DFT results

amorphous Si3N4 with 4.3 NH2 and 4.3 NH per nm², carrying the product of Ru(chd)(CO)3 → Ru(chd)(CO)2* + CO, reaction Ru(chd)(CO)2* + H2 → Ru(chd)(CO)2(H2) (which leaves the surface), 1.16 nm² supercell, gas pressure 10 Pa; transition-state theory on r2SCAN+rVV10 (remark: not checked against measurements; its edge-sharing tetrahedra may be unusually reactive; one patch of a glass that a learned potential made; the slab has a lower form); log₁₀ of the net reaction rate per surface site (s⁻¹) at 150 °C, side reactions ignored: -4.3; log₁₀ of the net reaction rate per surface site (s⁻¹) at 250 °C, side reactions ignored: -2.7; log₁₀ of the net reaction rate per surface site (s⁻¹) at 350 °C, side reactions ignored: -1.5; log₁₀ of the net reaction rate per surface site (s⁻¹) at 450 °C, side reactions ignored: -0.7
pristine Cu(111), reaction [C8H17S]* + Ru(EtCp)2 → EtCp* + [C8H17S]Ru(EtCp) (Ru(EtCp)2 = bis(ethylcyclopentadienyl)ruthenium) at a full inhibitor layer of 1-octanethiol (bound by OctSH → C8H17S* + ½ H2; 6.1 per nm²), less one molecule per cell,, 1.48 nm² supercell, gas pressure 10 Pa; transition-state theory on r2SCAN+rVV10 (remark: not checked against measurements; a higher saddle may lie on the way; an inhibitor lifts off the surface, over an unknown barrier; from a constrained structure, not a true saddle; includes a rearrangement of the surface; the top may be a constrained point on the way into the layer; with estimated vibrations); log₁₀ of the net reaction rate per surface site (s⁻¹) at 150 °C, side reactions ignored: -34.7; log₁₀ of the net reaction rate per surface site (s⁻¹) at 250 °C, side reactions ignored: -27.2; log₁₀ of the net reaction rate per surface site (s⁻¹) at 350 °C, side reactions ignored: -22.1
amorphous HfO2 with 6.7 OH per nm², reaction Ru(tmm)(CO)3 → Ru(tmm)(CO)2* + CO (Ru(tmm)(CO)3 = tricarbonyl(trimethylenemethane)ruthenium) at a full inhibitor layer of trimethoxy(propyl)silane (bound by Si(nPr)(OMe)3 + H* → SiC5H13O2* + CH4O; 2.5 per nm²), 1.19 nm² cell, gas at 10 Pa; transition-state theory on r2SCAN+rVV10 (remark: not checked against measurements; from a constrained structure, not a true saddle; one patch of a glass that a learned potential made; the final products' energy is unknown; with estimated vibrations); log₁₀ of the net reaction rate per surface site (s⁻¹) at 150 °C, side reactions ignored: -55.4; log₁₀ of the net reaction rate per surface site (s⁻¹) at 250 °C, side reactions ignored: -44.9; log₁₀ of the net reaction rate per surface site (s⁻¹) at 350 °C, side reactions ignored: -37.8
pristine Co(0001), reaction [C4H7O]* + HfCl4 → Cl* + [C4H7O]HfCl3* at a full inhibitor layer of butanal (bound by butanal → C4H7O* + ½ H2; 6.1 per nm²), less one molecule per cell,, 1.47 nm² supercell, gas pressure 10 Pa; transition-state theory on rev-vdW-DF2//r2SCAN+rVV10 (remark: not checked against measurements; from a constrained structure, not a true saddle; the product can fall back, so it assumes a further step that takes 1 s; the reference layer relaxed to a lower form; the top may be a constrained point on the way into the layer; with estimated vibrations); log₁₀ of the net reaction rate per surface site (s⁻¹) at 150 °C, side reactions ignored: -9.0; log₁₀ of the net reaction rate per surface site (s⁻¹) at 250 °C, side reactions ignored: -7.3; log₁₀ of the net reaction rate per surface site (s⁻¹) at 350 °C, side reactions ignored: -7.2
bare Mo(110), reaction MoCp2H2 → MoH(C5H5)2* + H* (MoCp2H2 = bis(cyclopentadienyl)dihydridomolybdenum) at a full inhibitor layer of acetylacetone (enol) (bound by Hacac → C5H7O2* + ½ H2; 3.3 per nm²), 1.54 nm² cell, gas at 10 Pa; transition-state theory on optB88-vdW//r2SCAN+rVV10 (remark: not checked against measurements; a structure isn't fully relaxed; from a constrained structure, not a true saddle; the final products' energy is unknown; the top may be a constrained point on the way into the layer; with estimated vibrations); log₁₀ of the net reaction rate per surface site (s⁻¹) at 150 °C, side reactions ignored: -61.5; log₁₀ of the net reaction rate per surface site (s⁻¹) at 250 °C, side reactions ignored: -50.0; log₁₀ of the net reaction rate per surface site (s⁻¹) at 350 °C, side reactions ignored: -42.2
pristine W(110), reaction Zr(NMe2)4 → Zr(NMe2)3* + NMe2* (Zr(NMe2)4 = tetrakis(dimethylamido)zirconium) at a full inhibitor layer of (dimethylamino)trimethylsilane (bound by SiMe3(NMe2) → SiC5H14N* + ½ H2; 2.0 per nm²), 1.48 nm² supercell, gas pressure 10 Pa; transition-state theory on optB88-vdW//r2SCAN+rVV10 (remark: not checked against measurements; other bonds change too; the inhibitors move aside, over an unknown barrier; the product can fall back, so it assumes a further step that takes 1 s; with estimated vibrations); log₁₀ of the net reaction rate per surface site (s⁻¹) at 150 °C, side reactions ignored: -19.3; log₁₀ of the net reaction rate per surface site (s⁻¹) at 250 °C, side reactions ignored: -19.6; log₁₀ of the net reaction rate per surface site (s⁻¹) at 350 °C, side reactions ignored: -19.7
OH-covered wurtzite CoO(0001) (5.7 bridging OH/nm²) as a model for the native oxide on Co, reaction O-H* + Ru(dmbd)(CO)3 → O-Ru(CO)3(dmbd·H)* (Ru(dmbd)(CO)3 = tricarbonyl(2,3-dimethylbutadiene)ruthenium), 1.40 nm² supercell, gas pressure 10 Pa; transition-state theory on optB88-vdW//r2SCAN+rVV10 (remark: r2SCAN+rVV10 missed its lab check on sticking probabilities; a lower path may exist; the product can fall back, so it assumes a further step that takes 1 s; this method nearly closes the oxide's gap; with estimated vibrations); log₁₀ of the net reaction rate per surface site (s⁻¹) at 150 °C, side reactions ignored: -11.8; log₁₀ of the net reaction rate per surface site (s⁻¹) at 250 °C, side reactions ignored: -10.0; log₁₀ of the net reaction rate per surface site (s⁻¹) at 350 °C, side reactions ignored: -8.9; log₁₀ of the net reaction rate per surface site (s⁻¹) at 450 °C, side reactions ignored: -9.4
model native oxide of Mo: a-MoO3, 4.1 OH nm⁻², reaction O-H* + HfI4 → O-HfI3* + HI, 1.46 nm² supercell, gas pressure 10 Pa; transition-state theory on HSE06-D3(BJ)//r2SCAN+rVV10 (remark: r2SCAN+rVV10 missed its lab check on sticking probabilities; a structure isn't fully relaxed; includes a rearrangement of the surface; one patch of a glass that a learned potential made); log₁₀ of the net reaction rate per surface site (s⁻¹) at 150 °C, side reactions ignored: 4.0; log₁₀ of the net reaction rate per surface site (s⁻¹) at 250 °C, side reactions ignored: 3.9; log₁₀ of the net reaction rate per surface site (s⁻¹) at 350 °C, side reactions ignored: 3.9; log₁₀ of the net reaction rate per surface site (s⁻¹) at 450 °C, side reactions ignored: 3.9
amorphous SiO2 surface with an OH density of 4.1 nm⁻², reaction Mo(cht)(CO)3 → Mo(cht)(CO)2* + CO (Mo(cht)(CO)3 = tricarbonyl(cycloheptatriene)molybdenum) at a full inhibitor layer of acetic acid (bound by AcOH + OH* → C2H3O2* + H2O; 3.4 per nm²), 1.45 nm² supercell, gas pressure 10 Pa; transition-state theory on r2SCAN+rVV10 (remark: not checked against measurements; a spectator ligand has slipped on or left its metal; a structure isn't fully relaxed; from a constrained structure, not a true saddle; one patch of a glass that a learned potential made; the separated products may be too high; the slab has a lower form; with estimated vibrations); log₁₀ of the net reaction rate per surface site (s⁻¹) at 150 °C, side reactions ignored: -20.8; log₁₀ of the net reaction rate per surface site (s⁻¹) at 250 °C, side reactions ignored: -17.1; log₁₀ of the net reaction rate per surface site (s⁻¹) at 350 °C, side reactions ignored: -14.5
pristine Ru(0001), reaction HfCp(NMe2)3 → C11H22HfN3* + H* (by C-H scission; HfCp(NMe2)3 = (cyclopentadienyl)tris(dimethylamido)hafnium) at a full inhibitor layer of CF3COOH (bound by CF3COOH → C2O2F3* + ½ H2; 6.3 per nm²), less one molecule per cell,, 1.57 nm² supercell, gas pressure 10 Pa; transition-state theory on rev-vdW-DF2//r2SCAN+rVV10 (remark: not checked against measurements; a product has no bond to the surface, and might desorb; the adsorbed precursor is ionized, so this holds only at about one per cell; with estimated vibrations); log₁₀ of the net reaction rate per surface site (s⁻¹) at 150 °C, side reactions ignored: -18.7; log₁₀ of the net reaction rate per surface site (s⁻¹) at 250 °C, side reactions ignored: -16.5; log₁₀ of the net reaction rate per surface site (s⁻¹) at 350 °C, side reactions ignored: -14.9
amorphous Si2N2O with 1.7 NH2, 3.4 OH and 3.4 NH per nm², reaction O-H* + Si2H6 → O-SiH3* + SiH4, 1.18 nm² cell, gas at 10 Pa; transition-state theory on rev-vdW-DF2//r2SCAN+rVV10 (remark: this method missed its lab check on sticking probabilities; its edge-sharing tetrahedra may be unusually reactive; one patch of a glass that a learned potential made; the slab has a lower form; with estimated vibrations); log₁₀ of the net reaction rate per surface site (s⁻¹) at 150 °C, side reactions ignored: -14.3; log₁₀ of the net reaction rate per surface site (s⁻¹) at 250 °C, side reactions ignored: -11.5; log₁₀ of the net reaction rate per surface site (s⁻¹) at 350 °C, side reactions ignored: -9.7; log₁₀ of the net reaction rate per surface site (s⁻¹) at 450 °C, side reactions ignored: -8.3
amorphous InGaZnO4 surface with an OH density of 6.9 nm⁻², reaction O-H* + HfCl4 → O-HfCl3* + HCl at a full inhibitor layer of aniline (bound by aniline + OH* → C6H6N* + H2O; 4.3 per nm²), 1.16 nm² supercell, gas pressure 10 Pa; transition-state theory on rev-vdW-DF2//r2SCAN+rVV10 (remark: not checked against measurements; from a constrained structure, not a true saddle; one patch of a glass that a learned potential made; the slab has a lower form; the top may be a constrained point on the way into the layer; with estimated vibrations); log₁₀ of the net reaction rate per surface site (s⁻¹) at 150 °C, side reactions ignored: -15.4; log₁₀ of the net reaction rate per surface site (s⁻¹) at 250 °C, side reactions ignored: -12.8; log₁₀ of the net reaction rate per surface site (s⁻¹) at 350 °C, side reactions ignored: -11.1
amorphous TiO2 surface with an OH density of 4.1 nm⁻², reaction O-H* + MoO2Cl2 → O-MoO2Cl* + HCl at a full inhibitor layer of acetylacetone (enol) (bound by Hacac + OH* → C5H7O2* + H2O; 2.0 per nm²), less one molecule per cell,, 1.46 nm² supercell, gas pressure 10 Pa; transition-state theory on optB88-vdW//r2SCAN+rVV10 (remark: not checked against measurements; from a constrained structure, not a true saddle; one patch of a glass that a learned potential made; with estimated vibrations); log₁₀ of the net reaction rate per surface site (s⁻¹) at 250 °C, side reactions ignored: 3.6; log₁₀ of the net reaction rate per surface site (s⁻¹) at 400 °C, side reactions ignored: 2.7; log₁₀ of the net reaction rate per surface site (s⁻¹) at 550 °C, side reactions ignored: 2.1
clean TiN(100), reaction Mo(PhEt)2 → Mo(PhEt)* + PhEt* (Mo(PhEt)2 = bis(ethylbenzene)molybdenum) at a full inhibitor layer of butanal (bound by butanal → C4H7O* + ½ H2; 5.6 per nm²), 1.78 nm² supercell, gas pressure 10 Pa; transition-state theory on optB88-vdW//r2SCAN+rVV10 (remark: not checked against measurements; a structure isn't fully relaxed; a surface atom is drawn up, over an unknown barrier; from a constrained structure, not a true saddle; its electronic state is in doubt; the final products' energy is unknown; the inhibitors move aside, over an unknown barrier; with estimated vibrations); log₁₀ of the net reaction rate per surface site (s⁻¹) at 150 °C, side reactions ignored: -87.1; log₁₀ of the net reaction rate per surface site (s⁻¹) at 250 °C, side reactions ignored: -70.8; log₁₀ of the net reaction rate per surface site (s⁻¹) at 350 °C, side reactions ignored: -59.7
hydroxylated monoclinic ZrO2 (-111) surface with a bridging OH density of 4.5 nm⁻², reaction O-[C5H13O2Si]* + Hf(NMe2)4 → O-Hf(NMe2)3* + [C5H13O2Si]NMe2* (Hf(NMe2)4 = tetrakis(dimethylamido)hafnium) at a full inhibitor layer of trimethoxy(propyl)silane (bound by Si(nPr)(OMe)3 + H* → SiC5H13O2* + CH4O; 2.3 per nm²), less one molecule per cell,, 1.33 nm² supercell, gas pressure 10 Pa; transition-state theory on r2SCAN+rVV10 (remark: not checked against measurements; from a constrained structure, not a true saddle; the product can fall back, so it assumes a further step that takes 1 s; the true top may be higher; with estimated vibrations); log₁₀ of the net reaction rate per surface site (s⁻¹) at 150 °C, side reactions ignored: -25.8; log₁₀ of the net reaction rate per surface site (s⁻¹) at 250 °C, side reactions ignored: -20.9; log₁₀ of the net reaction rate per surface site (s⁻¹) at 350 °C, side reactions ignored: -20.2
bare Pt(111), reaction Hf(MeCp)2Me2 → C14H19Hf* + H* (by C-H scission; Hf(MeCp)2Me2 = dimethylbis(methylcyclopentadienyl)hafnium), 1.07 nm² cell, gas at 10 Pa; transition-state theory on r2SCAN+rVV10 (remark: this method missed its lab check on sticking probabilities; a lower path may exist; a lower, reacted state exists; assumes that the H is carried off; its electronic state is in doubt; with estimated vibrations); log₁₀ of the net reaction rate per surface site (s⁻¹) at 150 °C, side reactions ignored: 4.1; log₁₀ of the net reaction rate per surface site (s⁻¹) at 250 °C, side reactions ignored: 4.1; log₁₀ of the net reaction rate per surface site (s⁻¹) at 350 °C, side reactions ignored: 4.0; log₁₀ of the net reaction rate per surface site (s⁻¹) at 450 °C, side reactions ignored: 4.0
model native oxide of Cu: Cu2O(100), bridging OH coverage 5.6 per nm², reaction O-H* + HfCl4 → O-HfCl3* + HCl at a full inhibitor layer of aniline (bound by aniline + OH* → C6H6N* + H2O; 4.2 per nm²), less one molecule per cell,, 1.43 nm² supercell, gas pressure 10 Pa; transition-state theory on HSE06-D3(BJ)//r2SCAN+rVV10 (remark: not checked against measurements; with estimated vibrations); log₁₀ of the net reaction rate per surface site (s⁻¹) at 150 °C, side reactions ignored: 3.3; log₁₀ of the net reaction rate per surface site (s⁻¹) at 250 °C, side reactions ignored: 4.1; log₁₀ of the net reaction rate per surface site (s⁻¹) at 350 °C, side reactions ignored: 4.0
amorphous WO3 with 4.1 OH per nm² (a model of tungsten's native oxide), reaction O-H* + Mo(NtBu)2(NMe2)2 → O-Mo(NtBu)(NHtBu)(NMe2)2* (Mo(NtBu)2(NMe2)2 = bis(tert-butylimido)bis(dimethylamido)molybdenum), 1.46 nm² cell, gas at 10 Pa; transition-state theory on rev-vdW-DF2//r2SCAN+rVV10 (remark: this method missed its lab check on sticking probabilities; no saddle was found; one patch of a glass that a learned potential made; the product can fall back, so it assumes a further step that takes 1 s; with estimated vibrations); log₁₀ of the net reaction rate per surface site (s⁻¹) at 150 °C, side reactions ignored: 0.4; log₁₀ of the net reaction rate per surface site (s⁻¹) at 250 °C, side reactions ignored: -3.1; log₁₀ of the net reaction rate per surface site (s⁻¹) at 350 °C, side reactions ignored: -5.5; log₁₀ of the net reaction rate per surface site (s⁻¹) at 450 °C, side reactions ignored: -7.2
amorphous Ta2O5 surface with an OH density of 4.7 nm⁻², reaction O-[C3H9Si]* + Ru(EtCp)2 → O-Ru(EtCp)* + [C3H9Si]EtCp (Ru(EtCp)2 = bis(ethylcyclopentadienyl)ruthenium) at a full inhibitor layer of (dimethylamino)trimethylsilane (bound by SiMe3(NMe2) + H* → SiC3H9* + C2H7N; 3.9 per nm²), less one molecule per cell,, 1.27 nm² supercell, gas pressure 10 Pa; transition-state theory on rev-vdW-DF2//r2SCAN+rVV10 (remark: not checked against measurements; a higher saddle may lie on the way; crowded by its periodic images; from a constrained structure, not a true saddle; one patch of a glass that a learned potential made; the slab has a lower form; with estimated vibrations); log₁₀ of the net reaction rate per surface site (s⁻¹) at 150 °C, side reactions ignored: -31.2; log₁₀ of the net reaction rate per surface site (s⁻¹) at 250 °C, side reactions ignored: -25.7; log₁₀ of the net reaction rate per surface site (s⁻¹) at 350 °C, side reactions ignored: -21.9